crystal  system  functional  remark  transition level above valence band of amorphous InGaZnO4 (+2/+1) [eV]  transition level above valence band of amorphous InGaZnO4 (+2/0) [eV]
oxygen vacancy (V_O) close to the interface between amorphous SiO2 and amorphous InGaZnO4 (model 2)  depth in a-InGaZnO4 = 1.2 Å, relative to interface 1  DFT-r2SCAN  one site in one model; one charge is only metastable; the glass itself may hold the carrier; the defect moves or rebonds away from this site; a nearby site is lower; a lower structure may be missing; the same calculation in HSE06 missed its lab check  1.81  1.55